Relaxed structures from a DFT study of interstitial H near the interface of pseudomorphic Al0.5Ga0.5N on GaN(0001)

They can include metastable forms and reference structures, such as a clean host or a free molecule. Learned potentials proposed many of the starting structures, and made any amorphous part.

A periodic cell (Al40Ga120HN160, charge +1), relaxed in HSE06:
321
Lattice="12.7344 0 0 0 11.0283 0 0 0 25.6158" pbc="T T T"
N 0.006 1.836 0.719
N 6.362 1.837 0.718
N 9.547 1.839 0.677
N 1.596 4.591 0.674
N 4.77 4.595 0.718
N 7.951 4.591 0.677
N 11.147 4.593 0.721
N 3.184 7.359 0.721
N 6.364 7.351 0.676
N 9.551 7.352 0.722
N 12.73 7.35 0.677
N 1.591 10.117 0.719
N 4.771 10.117 0.674
N 7.959 10.112 0.722
N 11.139 10.109 0.678
N 3.179 1.838 0.942
Ga 7.967 0.922 1.349
Ga 11.13 0.916 1.336
Ga 9.544 3.675 1.336
Ga 1.583 6.436 1.336
Ga 4.781 6.443 1.35
Ga 7.953 6.429 1.336
Ga 11.145 6.434 1.35
Ga 6.364 9.184 1.335
Ga 9.554 9.192 1.35
Ga 12.723 9.183 1.336
Ga 1.541 0.891 1.415
Ga 4.821 0.886 1.399
Ga 0.005 3.679 1.353
Ga 3.177 3.735 1.4
Ga 6.369 3.679 1.354
Ga 3.187 9.197 1.353
N 1.581 0.914 3.345
N 4.782 0.912 3.335
N 7.958 0.922 3.302
N 11.139 0.92 3.294
N 0.002 3.676 3.305
N 3.18 3.688 3.335
N 6.364 3.676 3.305
N 9.547 3.675 3.294
N 1.587 6.432 3.294
N 4.776 6.435 3.302
N 7.955 6.432 3.293
N 11.142 6.434 3.302
N 3.183 9.194 3.305
N 6.362 9.19 3.294
N 9.55 9.192 3.302
N 12.731 9.189 3.294
Ga 9.55 1.839 3.939
Ga 7.959 4.597 3.939
Ga 11.139 4.595 3.936
Ga 3.181 7.351 3.938
Ga 6.368 7.353 3.939
Ga 9.548 7.352 3.935
Ga 12.732 7.353 3.939
Ga 7.956 10.109 3.936
Ga 11.141 10.11 3.939
Ga 3.183 1.839 3.959
Ga 6.374 1.841 3.955
Ga 12.722 1.841 3.956
Ga 1.583 4.603 3.959
Ga 4.78 4.602 3.955
Ga 1.587 10.098 3.956
Ga 4.776 10.1 3.959
N 3.182 1.839 5.908
N 6.367 1.84 5.905
N 9.549 1.838 5.894
N 12.729 1.84 5.906
N 1.587 4.598 5.907
N 4.776 4.597 5.905
N 7.957 4.596 5.894
N 11.14 4.595 5.892
N 3.181 7.352 5.894
N 6.366 7.353 5.894
N 9.548 7.353 5.891
N 12.732 7.353 5.894
N 1.59 10.106 5.906
N 4.774 10.106 5.907
N 7.956 10.11 5.892
N 11.141 10.11 5.894
Ga 1.588 0.918 6.538
Ga 4.775 0.919 6.538
Ga 7.959 0.918 6.535
Ga 11.138 0.919 6.535
Ga 3.182 3.679 6.538
Ga 6.368 3.678 6.539
Ga 9.549 3.677 6.53
Ga 12.729 3.678 6.54
Ga 1.589 6.437 6.537
Ga 4.774 6.436 6.536
Ga 7.958 6.434 6.53
Ga 11.139 6.433 6.529
Ga 3.181 9.187 6.541
Ga 6.368 9.189 6.535
Ga 9.548 9.19 6.529
Ga 12.73 9.189 6.535
N 1.589 0.919 8.494
N 4.774 0.919 8.492
N 7.957 0.919 8.492
N 11.14 0.919 8.489
N 3.181 3.677 8.492
N 6.365 3.677 8.495
N 9.549 3.676 8.486
N 12.731 3.677 8.495
N 1.59 6.435 8.491
N 4.772 6.435 8.493
N 7.957 6.433 8.485
N 11.14 6.433 8.488
N 3.181 9.19 8.496
N 6.366 9.19 8.489
N 9.548 9.191 8.487
N 12.731 9.19 8.49
Ga 3.182 1.839 9.124
Ga 6.364 1.838 9.126
Ga 9.55 1.839 9.122
Ga 12.73 1.838 9.126
Ga 1.59 4.596 9.124
Ga 4.772 4.595 9.126
Ga 7.959 4.596 9.121
Ga 11.138 4.595 9.124
Ga 3.18 7.352 9.129
Ga 6.367 7.353 9.122
Ga 9.547 7.352 9.12
Ga 12.732 7.353 9.122
Ga 1.588 10.109 9.126
Ga 4.775 10.11 9.124
Ga 7.957 10.109 9.124
Ga 11.14 10.11 9.121
N 3.184 1.84 11.081
N 6.362 1.837 11.086
N 9.551 1.839 11.078
N 12.73 1.837 11.086
N 1.592 4.596 11.081
N 4.77 4.594 11.086
N 7.958 4.596 11.078
N 11.139 4.594 11.083
N 0 7.354 11.078
N 3.179 7.352 11.088
N 6.367 7.354 11.078
N 9.546 7.351 11.079
N 1.587 10.109 11.086
N 4.775 10.111 11.081
N 7.954 10.108 11.083
N 11.143 10.111 11.078
Ga 1.592 0.921 11.71
Ga 4.77 0.918 11.721
Ga 7.958 0.921 11.707
Ga 11.139 0.918 11.718
Ga 0 3.677 11.71
Ga 3.179 3.674 11.721
Ga 6.367 3.677 11.709
Ga 9.546 3.675 11.716
Ga 1.587 6.431 11.719
Ga 4.776 6.434 11.708
Ga 7.955 6.433 11.715
Ga 11.142 6.435 11.704
Ga 3.183 9.193 11.71
Ga 6.362 9.19 11.718
Ga 9.55 9.191 11.704
Ga 12.73 9.19 11.718
N 1.622 0.938 13.668
N 4.742 0.903 13.691
N 7.986 0.938 13.663
N 11.112 0.903 13.687
N 0.03 3.693 13.668
N 3.151 3.657 13.692
N 6.394 3.693 13.667
N 9.519 3.659 13.683
N 1.56 6.414 13.688
N 4.804 6.449 13.664
N 7.927 6.417 13.683
N 11.171 6.452 13.659
N 3.212 9.211 13.668
N 6.333 9.174 13.687
N 9.58 9.208 13.659
N 12.704 9.174 13.687
Ga 0.002 1.838 14.28
Al 3.18 1.838 14.27
Ga 6.366 1.839 14.278
Al 9.548 1.839 14.259
Al 1.591 4.594 14.267
Ga 4.774 4.596 14.279
Al 7.957 4.596 14.259
Ga 11.142 4.598 14.271
Ga 3.184 7.354 14.271
Al 6.365 7.352 14.259
Ga 9.551 7.354 14.272
Al 12.73 7.352 14.259
Ga 1.591 10.114 14.28
Al 4.773 10.112 14.267
Ga 7.961 10.111 14.271
Al 11.139 10.109 14.259
N 3.15 1.82 16.175
N 9.517 1.821 16.156
N 0.031 1.852 16.246
N 6.391 1.853 16.244
N 1.563 4.575 16.17
N 4.799 4.611 16.245
N 7.927 4.578 16.156
N 11.169 4.613 16.232
N 6.335 7.334 16.157
N 12.699 7.333 16.157
N 3.211 7.37 16.231
N 9.578 7.369 16.232
N 1.618 10.132 16.246
N 4.743 10.097 16.17
N 7.988 10.126 16.231
N 11.107 10.09 16.156
Al 1.599 0.925 16.813
Ga 4.761 0.918 16.812
Al 7.966 0.92 16.787
Ga 11.128 0.911 16.79
Al -0.001 3.682 16.787
Ga 3.173 3.667 16.812
Al 6.375 3.682 16.786
Ga 9.541 3.672 16.793
Ga 1.581 6.434 16.79
Al 4.779 6.441 16.787
Ga 7.95 6.429 16.794
Al 11.144 6.437 16.79
Al 3.187 9.192 16.787
Ga 6.362 9.184 16.79
Al 9.554 9.192 16.791
Ga 12.718 9.184 16.79
N 1.634 0.945 18.732
N 7.998 0.936 18.682
N 0.025 3.701 18.683
N 6.409 3.701 18.682
N 4.81 6.461 18.683
N 11.173 6.453 18.688
N 3.216 9.204 18.683
N 9.583 9.21 18.689
N 4.737 0.907 18.8
N 11.105 0.898 18.751
N 3.152 3.651 18.8
N 9.518 3.658 18.756
N 1.557 6.422 18.752
N 7.929 6.416 18.757
N 6.341 9.171 18.751
N 12.694 9.17 18.752
Al 9.545 1.836 19.319
Ga 6.396 1.852 19.299
Ga 12.72 1.852 19.302
Al 1.568 4.605 19.303
Ga 4.802 4.614 19.299
Al 7.96 4.597 19.321
Ga 11.143 4.604 19.322
Al 12.721 7.349 19.318
Ga 3.19 7.353 19.319
Al 6.367 7.351 19.318
Ga 9.557 7.359 19.324
Ga 1.594 10.092 19.302
Al 4.773 10.087 19.303
Ga 7.969 10.114 19.321
Al 11.132 10.106 19.321
Al 3.178 1.837 19.376
N 9.516 1.822 21.214
N 1.527 4.6 21.195
N 7.928 4.577 21.217
N 6.341 7.332 21.214
N 12.688 7.332 21.214
N 4.748 10.052 21.195
N 11.103 10.091 21.218
N 6.431 1.867 21.263
N 12.732 1.865 21.262
N 4.832 4.638 21.263
N 11.167 4.615 21.287
N 3.213 7.365 21.286
N 9.58 7.372 21.288
N 1.61 10.094 21.263
N 7.989 10.13 21.288
N 3.149 1.819 21.386
Ga 4.89 0.842 21.769
Al 1.486 0.859 21.779
Ga 3.173 3.817 21.769
Al 7.984 0.922 21.858
Ga 11.113 0.912 21.858
Al 6.385 3.687 21.853
Ga 9.541 3.672 21.857
Al 12.725 3.683 21.853
Ga 1.566 6.45 21.857
Ga 7.955 6.426 21.858
Al 11.14 6.435 21.859
Al 4.792 6.456 21.857
Al 3.184 9.184 21.852
Ga 6.375 9.168 21.858
Al 9.554 9.192 21.859
Ga 12.705 9.171 21.857
Al 3.184 1.84 23.521
N 1.587 0.918 23.681
N 4.763 0.888 23.748
N 0.038 3.693 23.748
N 3.149 3.683 23.747
N 6.397 3.695 23.749
N 3.216 9.216 23.748
N 7.99 0.942 23.753
N 11.108 0.901 23.816
N 9.515 3.657 23.816
N 1.556 6.412 23.815
N 7.923 6.413 23.816
N 4.809 6.453 23.752
N 11.176 6.453 23.754
N 6.329 9.173 23.816
N 9.584 9.212 23.754
N 12.7 9.171 23.816
Ga 0.003 1.844 24.385
Ga 6.371 1.846 24.385
Al 9.545 1.838 24.396
Al 1.586 4.589 24.39
Ga 4.783 4.597 24.385
Al 7.955 4.595 24.395
Ga 11.146 4.599 24.387
Al 12.727 7.349 24.396
Ga 3.187 7.356 24.386
Al 6.364 7.35 24.396
Ga 9.555 7.356 24.388
Ga 1.597 10.111 24.384
Al 4.766 10.109 24.39
Ga 7.964 10.113 24.388
Al 11.136 10.107 24.396
H 3.168 1.833 25.552

A periodic cell (Al40Ga120HN160, net moment 1 μB), relaxed in HSE06:
321
Lattice="12.7344 0 0 0 11.0283 0 0 0 25.6158" pbc="T T T"
N 3.194 1.83 0.697
N 6.37 1.84 0.723
N 9.544 1.837 0.678
N 12.72 1.831 0.737
N 1.589 4.61 0.697
N 4.778 4.598 0.722
N 7.955 4.594 0.678
N 11.142 4.597 0.722
N 3.186 7.356 0.724
N 6.364 7.35 0.678
N 9.55 7.352 0.723
N 12.729 7.354 0.679
N 1.592 10.109 0.723
N 4.774 10.106 0.679
N 7.959 10.11 0.724
N 11.136 10.106 0.679
Ga 4.783 0.908 1.339
Ga 7.962 0.922 1.345
Ga 11.123 0.909 1.338
Ga 3.185 3.678 1.345
Ga 6.372 3.679 1.345
Ga 9.543 3.673 1.332
Ga 1.585 6.447 1.339
Ga 4.779 6.437 1.345
Ga 7.952 6.429 1.331
Ga 11.145 6.436 1.345
Ga 3.188 9.195 1.345
Ga 6.362 9.185 1.332
Ga 9.552 9.191 1.345
Ga 12.725 9.189 1.332
Ga 1.593 0.916 1.354
Ga 12.731 3.681 1.353
N 1.591 0.919 3.307
N 4.774 0.916 3.299
N 7.959 0.92 3.302
N 11.135 0.916 3.298
N -0.001 3.677 3.307
N 3.181 3.676 3.301
N 6.367 3.677 3.302
N 9.547 3.675 3.293
N 1.588 6.436 3.299
N 4.775 6.434 3.302
N 7.955 6.431 3.293
N 11.142 6.434 3.302
N 3.184 9.192 3.302
N 6.364 9.188 3.293
N 9.55 9.19 3.302
N 12.73 9.19 3.294
Ga 3.184 1.837 3.934
Ga 6.366 1.838 3.932
Ga 9.548 1.839 3.935
Ga 12.729 1.836 3.931
Ga 1.59 4.598 3.934
Ga 4.775 4.596 3.933
Ga 7.958 4.596 3.933
Ga 11.138 4.595 3.931
Ga 3.182 7.353 3.932
Ga 6.367 7.352 3.933
Ga 9.547 7.351 3.929
Ga 12.731 7.354 3.935
Ga 1.589 10.107 3.932
Ga 4.775 10.108 3.935
Ga 7.956 10.108 3.929
Ga 11.14 10.108 3.935
N 3.182 1.838 5.892
N 6.365 1.838 5.891
N 9.548 1.838 5.892
N 12.731 1.837 5.89
N 1.59 4.596 5.892
N 4.774 4.595 5.891
N 7.957 4.595 5.891
N 11.139 4.595 5.89
N 3.182 7.352 5.891
N 6.365 7.352 5.891
N 9.548 7.352 5.889
N 12.732 7.352 5.892
N 1.589 10.108 5.891
N 4.774 10.109 5.893
N 7.956 10.109 5.889
N 11.14 10.109 5.892
Ga 1.589 0.918 6.524
Ga 4.774 0.919 6.524
Ga 7.956 0.918 6.524
Ga 11.14 0.919 6.524
Ga 3.182 3.676 6.524
Ga 6.365 3.676 6.525
Ga 9.548 3.676 6.524
Ga 12.731 3.676 6.524
Ga 1.59 6.434 6.524
Ga 4.773 6.433 6.524
Ga 7.957 6.433 6.524
Ga 11.139 6.433 6.524
Ga 3.181 9.19 6.525
Ga 6.366 9.19 6.524
Ga 9.547 9.189 6.524
Ga 12.732 9.19 6.525
N 1.589 0.918 8.483
N 4.773 0.919 8.481
N 7.956 0.918 8.484
N 11.14 0.919 8.481
N 3.181 3.676 8.481
N 6.364 3.676 8.484
N 9.548 3.676 8.482
N 12.731 3.676 8.483
N 1.589 6.433 8.481
N 4.772 6.433 8.484
N 7.956 6.433 8.481
N 11.139 6.433 8.484
N 3.18 9.19 8.484
N 6.365 9.19 8.481
N 9.547 9.19 8.483
N 12.732 9.19 8.482
Ga 3.182 1.838 9.114
Ga 6.364 1.837 9.117
Ga 9.549 1.838 9.114
Ga 12.73 1.837 9.117
Ga 1.59 4.595 9.114
Ga 4.772 4.594 9.117
Ga 7.957 4.595 9.114
Ga 11.139 4.594 9.117
Ga 3.18 7.351 9.117
Ga 6.366 7.352 9.114
Ga 9.547 7.351 9.117
Ga 12.733 7.352 9.114
Ga 1.588 10.108 9.117
Ga 4.774 10.109 9.114
Ga 7.955 10.108 9.117
Ga 11.141 10.109 9.114
N 3.183 1.839 11.071
N 6.362 1.836 11.077
N 9.55 1.839 11.071
N 12.729 1.836 11.076
N 1.591 4.596 11.071
N 4.77 4.593 11.077
N 7.958 4.596 11.071
N 11.137 4.593 11.077
N -0.001 7.353 11.071
N 3.178 7.35 11.077
N 6.367 7.353 11.071
N 9.545 7.35 11.077
N 1.587 10.107 11.077
N 4.775 10.11 11.071
N 7.954 10.107 11.077
N 11.142 10.11 11.071
Ga 1.591 0.919 11.703
Ga 4.77 0.917 11.714
Ga 7.958 0.919 11.703
Ga 11.137 0.917 11.714
Ga -0.001 3.677 11.703
Ga 3.178 3.674 11.714
Ga 6.366 3.677 11.703
Ga 9.546 3.674 11.714
Ga 1.587 6.431 11.714
Ga 4.774 6.434 11.703
Ga 7.954 6.431 11.714
Ga 11.141 6.434 11.703
Ga 3.183 9.191 11.703
Ga 6.362 9.188 11.714
Ga 9.55 9.191 11.703
Ga 12.729 9.188 11.714
N 1.62 0.936 13.657
N 4.742 0.901 13.681
N 7.987 0.936 13.657
N 11.109 0.901 13.681
N 0.028 3.693 13.657
N 3.151 3.658 13.681
N 6.395 3.693 13.657
N 9.518 3.658 13.681
N 1.559 6.415 13.681
N 7.926 6.415 13.681
N 4.803 6.45 13.657
N 11.17 6.45 13.657
N 3.212 9.208 13.657
N 6.334 9.172 13.681
N 9.578 9.208 13.657
N 12.701 9.172 13.681
Ga 0 1.839 14.275
Al 3.18 1.837 14.262
Ga 6.367 1.839 14.275
Al 9.547 1.837 14.262
Al 1.588 4.594 14.262
Ga 4.775 4.596 14.275
Al 7.955 4.594 14.262
Ga 11.142 4.596 14.275
Ga 3.183 7.353 14.275
Al 6.364 7.351 14.262
Ga 9.55 7.353 14.275
Al 12.73 7.351 14.261
Ga 1.591 10.11 14.275
Al 4.772 10.108 14.262
Ga 7.959 10.11 14.276
Al 11.139 10.108 14.262
N 3.149 1.819 16.158
N 9.515 1.819 16.158
N 0.026 1.854 16.233
N 6.394 1.854 16.233
N 1.557 4.576 16.157
N 4.802 4.612 16.233
N 7.924 4.576 16.157
N 11.168 4.612 16.233
N 6.333 7.333 16.158
N 12.699 7.333 16.157
N 3.21 7.368 16.232
N 9.577 7.369 16.233
N 1.618 10.125 16.233
N 4.741 10.09 16.158
N 7.985 10.126 16.233
N 11.107 10.09 16.158
Al 1.594 0.921 16.796
Ga 4.764 0.913 16.801
Al 7.961 0.922 16.798
Ga 11.13 0.913 16.801
Al 0.002 3.679 16.796
Ga 3.172 3.671 16.8
Al 6.37 3.679 16.796
Ga 9.539 3.67 16.801
Ga 1.58 6.428 16.8
Al 4.778 6.437 16.796
Ga 7.947 6.428 16.802
Al 11.145 6.436 16.796
Al 3.187 9.193 16.797
Ga 6.355 9.185 16.802
Al 9.553 9.193 16.798
Ga 12.722 9.184 16.801
N 1.623 0.937 18.69
N 7.99 0.939 18.692
N 0.031 3.696 18.69
N 6.4 3.695 18.69
N 4.807 6.454 18.69
N 11.174 6.454 18.69
N 3.216 9.209 18.691
N 9.582 9.21 18.692
N 4.742 0.9 18.759
N 11.107 0.9 18.76
N 3.15 3.658 18.759
N 9.516 3.657 18.759
N 1.558 6.415 18.759
N 7.925 6.415 18.761
N 6.333 9.172 18.761
N 12.699 9.171 18.759
Ga 0.005 1.842 19.326
Al 3.176 1.834 19.326
Ga 6.372 1.842 19.331
Al 9.542 1.834 19.329
Al 1.583 4.592 19.326
Ga 4.784 4.601 19.326
Al 7.951 4.592 19.329
Ga 11.146 4.601 19.326
Al 6.359 7.349 19.329
Al 12.726 7.348 19.329
Ga 3.189 7.356 19.33
Ga 9.556 7.357 19.33
Ga 1.597 10.111 19.326
Al 4.767 10.106 19.33
Ga 7.965 10.114 19.331
Al 11.134 10.105 19.329
N 3.146 1.817 21.217
N 9.513 1.818 21.222
N 1.554 4.574 21.217
N 7.922 4.575 21.221
N 6.331 7.333 21.222
N 12.697 7.33 21.222
N 4.737 10.089 21.223
N 11.105 10.088 21.222
N 0.027 1.854 21.286
N 6.394 1.855 21.292
N 4.809 4.615 21.285
N 11.166 4.615 21.285
N 3.211 7.367 21.292
N 9.578 7.371 21.291
N 1.62 10.121 21.285
N 7.987 10.128 21.292
Al 1.594 0.917 21.85
Ga 3.176 3.673 21.845
Al 12.733 3.681 21.849
Ga 4.76 0.914 21.863
Al 7.961 0.923 21.862
Ga 11.13 0.913 21.86
Al 6.371 3.68 21.86
Ga 9.538 3.67 21.859
Ga 1.579 6.423 21.862
Al 4.78 6.437 21.86
Ga 7.947 6.428 21.86
Al 11.145 6.436 21.86
Al 3.186 9.191 21.861
Ga 6.354 9.186 21.86
Al 9.553 9.194 21.862
Ga 12.722 9.182 21.859
N 1.623 0.916 23.738
N 0.013 3.706 23.738
N 4.732 0.903 23.822
N 7.99 0.94 23.758
N 11.106 0.899 23.819
N 3.173 3.671 23.795
N 6.405 3.697 23.756
N 9.512 3.656 23.818
N 1.556 6.405 23.822
N 7.923 6.415 23.819
N 4.812 6.457 23.756
N 11.173 6.455 23.756
N 3.217 9.205 23.757
N 6.331 9.174 23.82
N 9.583 9.212 23.757
N 12.696 9.165 23.819
Ga 0.007 1.843 24.379
Al 3.163 1.845 24.394
Ga 6.367 1.841 24.385
Al 9.544 1.836 24.394
Al 1.587 4.575 24.394
Ga 4.788 4.604 24.382
Al 7.954 4.594 24.394
Ga 11.139 4.601 24.383
Al 12.729 7.345 24.394
Ga 3.186 7.35 24.385
Al 6.363 7.353 24.394
Ga 9.553 7.357 24.385
Ga 1.594 10.104 24.383
Al 4.767 10.109 24.394
Ga 7.962 10.114 24.386
Al 11.137 10.106 24.394
H 1.616 2.773 25.265

A periodic cell (Al40Ga120HN160, charge -1), relaxed in HSE06:
321
Lattice="12.7344 0 0 0 11.0283 0 0 0 25.6158" pbc="T T T"
N 3.219 1.817 0.746
N 6.374 1.84 0.732
N 9.541 1.837 0.687
N 1.59 4.638 0.746
N 4.776 4.597 0.724
N 7.957 4.594 0.686
N 11.145 4.595 0.726
N 3.188 7.361 0.734
N 6.366 7.35 0.685
N 9.55 7.351 0.73
N 12.727 7.357 0.69
N 1.591 10.113 0.727
N 4.778 10.104 0.689
N 7.96 10.11 0.733
N 11.132 10.102 0.687
N 12.699 1.819 0.776
Ga 4.786 0.908 1.348
Ga 7.962 0.925 1.345
Ga 11.12 0.907 1.344
Ga 3.171 3.67 1.341
Ga 6.367 3.679 1.344
Ga 9.548 3.672 1.331
Ga 4.776 6.434 1.344
Ga 7.953 6.428 1.331
Ga 11.149 6.433 1.345
Ga 1.586 6.451 1.348
Ga 3.188 9.199 1.343
Ga 6.361 9.185 1.332
Ga 9.553 9.19 1.346
Ga 12.727 9.193 1.33
Ga 1.595 0.932 1.35
Ga 0.013 3.673 1.35
N 1.591 0.919 3.318
N 4.783 0.913 3.318
N 7.959 0.92 3.309
N 11.129 0.913 3.314
N 3.184 3.677 3.313
N 6.368 3.677 3.308
N 9.547 3.675 3.3
N 12.733 3.678 3.318
N 1.588 6.445 3.318
N 4.776 6.435 3.308
N 7.955 6.431 3.299
N 11.143 6.434 3.308
N 3.185 9.194 3.309
N 6.365 9.187 3.301
N 9.549 9.189 3.309
N 12.729 9.192 3.301
Ga 3.186 1.837 3.93
Ga 6.368 1.838 3.934
Ga 9.547 1.839 3.937
Ga 12.729 1.836 3.927
Ga 1.591 4.6 3.93
Ga 4.774 4.596 3.931
Ga 7.959 4.595 3.93
Ga 11.14 4.594 3.93
Ga 9.548 7.35 3.928
Ga 3.183 7.356 3.933
Ga 6.367 7.351 3.931
Ga 12.732 7.357 3.936
Ga 1.589 10.109 3.93
Ga 4.777 10.107 3.938
Ga 7.956 10.109 3.928
Ga 11.14 10.108 3.936
N 3.183 1.838 5.897
N 6.367 1.839 5.898
N 9.547 1.839 5.899
N 12.731 1.837 5.895
N 1.59 4.596 5.897
N 4.775 4.596 5.896
N 7.958 4.596 5.894
N 11.139 4.596 5.895
N 3.184 7.353 5.898
N 6.367 7.352 5.895
N 9.548 7.352 5.893
N 12.73 7.354 5.9
N 1.589 10.107 5.896
N 4.775 10.107 5.9
N 7.957 10.109 5.894
N 11.14 10.108 5.899
Ga 1.589 0.919 6.52
Ga 4.774 0.919 6.522
Ga 7.957 0.918 6.525
Ga 11.141 0.919 6.522
Ga 3.182 3.676 6.52
Ga 6.366 3.677 6.524
Ga 9.549 3.677 6.524
Ga 12.732 3.676 6.52
Ga 1.59 6.434 6.521
Ga 4.774 6.433 6.524
Ga 7.957 6.433 6.522
Ga 11.139 6.433 6.523
Ga 3.181 9.19 6.525
Ga 6.366 9.189 6.524
Ga 9.548 9.189 6.523
Ga 12.732 9.191 6.525
N 1.589 0.919 8.485
N 4.774 0.919 8.483
N 7.956 0.918 8.487
N 11.14 0.919 8.483
N 3.182 3.676 8.482
N 6.365 3.676 8.487
N 9.548 3.676 8.484
N 12.731 3.676 8.485
N 1.59 6.434 8.483
N 4.773 6.433 8.486
N 7.957 6.433 8.483
N 11.139 6.433 8.486
N 3.181 9.19 8.488
N 6.366 9.19 8.484
N 9.547 9.189 8.486
N 12.732 9.191 8.485
Ga 3.182 1.838 9.111
Ga 6.364 1.837 9.116
Ga 9.55 1.838 9.113
Ga 12.731 1.837 9.114
Ga 1.591 4.595 9.111
Ga 4.772 4.594 9.115
Ga 7.958 4.596 9.114
Ga 11.139 4.594 9.115
Ga 3.18 7.351 9.115
Ga 6.366 7.352 9.113
Ga 9.547 7.351 9.116
Ga 12.733 7.352 9.112
Ga 1.588 10.109 9.116
Ga 4.774 10.11 9.113
Ga 7.955 10.108 9.116
Ga 11.141 10.11 9.113
N 3.183 1.839 11.07
N 6.362 1.836 11.076
N 9.55 1.839 11.071
N 12.729 1.836 11.075
N 1.591 4.596 11.069
N 4.771 4.593 11.076
N 7.959 4.596 11.071
N 11.137 4.593 11.076
N -0.001 7.353 11.07
N 3.179 7.35 11.076
N 6.367 7.353 11.071
N 9.545 7.351 11.076
N 1.587 10.107 11.076
N 4.775 10.11 11.071
N 7.954 10.107 11.077
N 11.142 10.11 11.071
Ga 1.591 0.92 11.701
Ga 4.77 0.917 11.712
Ga 7.958 0.919 11.702
Ga 11.137 0.917 11.713
Ga -0.001 3.677 11.701
Ga 3.179 3.674 11.712
Ga 6.366 3.677 11.702
Ga 9.546 3.674 11.713
Ga 1.587 6.431 11.711
Ga 4.775 6.434 11.702
Ga 7.954 6.432 11.714
Ga 11.141 6.434 11.701
Ga 3.183 9.191 11.701
Ga 6.362 9.189 11.713
Ga 9.55 9.191 11.703
Ga 12.729 9.189 11.712
N 1.62 0.936 13.654
N 4.743 0.901 13.678
N 7.987 0.936 13.655
N 11.109 0.901 13.678
N 0.028 3.693 13.654
N 3.151 3.658 13.677
N 6.396 3.693 13.655
N 9.518 3.658 13.678
N 1.559 6.415 13.677
N 7.926 6.416 13.679
N 4.804 6.451 13.654
N 11.17 6.451 13.654
N 3.212 9.208 13.654
N 6.335 9.173 13.679
N 9.578 9.208 13.655
N 12.701 9.172 13.678
Ga -0.001 1.839 14.274
Al 3.18 1.837 14.26
Ga 6.367 1.839 14.275
Al 9.546 1.836 14.262
Al 1.588 4.594 14.26
Ga 4.776 4.597 14.275
Al 7.955 4.595 14.261
Ga 11.142 4.596 14.275
Ga 3.184 7.353 14.274
Al 6.364 7.352 14.263
Ga 9.55 7.354 14.277
Al 12.73 7.351 14.26
Ga 1.592 10.109 14.275
Al 4.772 10.108 14.262
Ga 7.959 10.111 14.278
Al 11.138 10.108 14.262
N 3.149 1.818 16.152
N 9.514 1.818 16.154
N 0.025 1.853 16.227
N 6.394 1.854 16.229
N 1.557 4.576 16.151
N 4.804 4.612 16.228
N 7.924 4.577 16.154
N 11.167 4.612 16.228
N 6.333 7.335 16.155
N 12.699 7.333 16.151
N 3.21 7.368 16.226
N 9.576 7.37 16.231
N 1.618 10.123 16.229
N 4.741 10.09 16.154
N 7.985 10.127 16.233
N 11.107 10.089 16.154
Al 1.594 0.92 16.795
Ga 4.764 0.912 16.803
Al 7.961 0.923 16.803
Ga 11.129 0.912 16.803
Al 0.002 3.679 16.794
Ga 3.172 3.67 16.799
Al 6.372 3.678 16.797
Ga 9.537 3.669 16.802
Ga 1.58 6.428 16.801
Al 4.779 6.439 16.797
Ga 7.947 6.428 16.805
Al 11.146 6.438 16.797
Al 3.188 9.191 16.799
Ga 6.355 9.186 16.808
Al 9.553 9.194 16.802
Ga 12.72 9.182 16.804
N 1.623 0.934 18.682
N 7.989 0.94 18.694
N 0.029 3.696 18.681
N 3.153 3.659 18.75
N 6.404 3.692 18.685
N 4.809 6.459 18.684
N 11.173 6.457 18.685
N 3.219 9.206 18.687
N 9.582 9.212 18.693
N 4.742 0.899 18.755
N 11.105 0.898 18.755
N 9.514 3.655 18.754
N 1.558 6.415 18.752
N 7.925 6.416 18.759
N 6.333 9.175 18.762
N 12.696 9.167 18.756
Ga 0.005 1.841 19.328
Al 3.175 1.833 19.326
Ga 6.369 1.842 19.343
Al 9.543 1.833 19.339
Al 1.584 4.591 19.324
Ga 4.789 4.604 19.322
Al 7.951 4.591 19.333
Ga 11.144 4.602 19.323
Al 12.728 7.345 19.338
Ga 3.188 7.353 19.34
Al 6.359 7.352 19.335
Ga 9.558 7.359 19.337
Ga 1.598 10.106 19.326
Al 4.764 10.108 19.341
Ga 7.965 10.117 19.341
Al 11.135 10.107 19.339
N 3.142 1.817 21.204
N 9.515 1.817 21.228
N 1.554 4.569 21.203
N 7.924 4.579 21.221
N 6.333 7.341 21.224
N 12.7 7.321 21.226
N 4.733 10.093 21.23
N 11.108 10.09 21.228
N 0.027 1.853 21.273
N 6.388 1.855 21.299
N 4.824 4.625 21.265
N 11.156 4.621 21.268
N 3.209 7.359 21.295
N 9.578 7.376 21.294
N 1.62 10.105 21.27
N 7.987 10.132 21.297
Al 1.593 0.903 21.843
Ga 3.189 3.679 21.836
Al 12.725 3.684 21.841
Ga 4.739 0.924 21.897
Al 7.959 0.928 21.875
Ga 11.143 0.919 21.89
Al 6.373 3.682 21.865
Ga 9.539 3.671 21.866
Ga 1.579 6.4 21.895
Al 4.783 6.438 21.865
Ga 7.947 6.431 21.867
Al 11.144 6.436 21.866
Al 3.184 9.183 21.87
Ga 6.35 9.193 21.872
Al 9.556 9.2 21.872
Ga 12.724 9.174 21.869
N 1.616 0.855 23.7
N 3.239 3.708 23.747
N 12.695 3.727 23.699
N 4.694 0.922 23.847
N 7.985 0.947 23.767
N 11.123 0.907 23.838
N 6.419 3.699 23.757
N 9.504 3.658 23.822
N 1.555 6.358 23.846
N 7.923 6.421 23.825
N 4.824 6.469 23.758
N 11.163 6.46 23.76
N 12.693 9.144 23.825
N 3.218 9.185 23.763
N 6.327 9.187 23.828
N 9.582 9.219 23.765
Ga 6.341 1.842 24.389
Al 9.556 1.835 24.398
Ga 0.096 1.892 24.419
Al 3.044 1.919 24.445
Al 1.594 4.433 24.445
Ga 4.803 4.612 24.373
Al 7.956 4.594 24.398
Ga 11.133 4.602 24.378
Al 0.004 7.32 24.401
Ga 3.175 7.325 24.39
Al 6.362 7.364 24.399
Ga 9.556 7.364 24.39
Ga 1.593 10.088 24.378
Al 4.75 10.126 24.401
Ga 7.961 10.123 24.391
Al 11.147 10.117 24.398
H 1.616 2.77 25.056
